First-principles data

Q: What does r2SCAN + dilute-defect thermodynamics give for Pd2Si [P-62m] (0.2 at.% excess Pd) (remark: this method missed its lab check on diffusion in compounds; a lower path may exist; may not be converged with the cell's size; the crystal distorts easily, so it may depend on the cell)?
A: The effective activation energy for diffusion in the basal plane via the Pd antisite-vacancy pair at 300 °C (formation + migration) is 2.19 eV.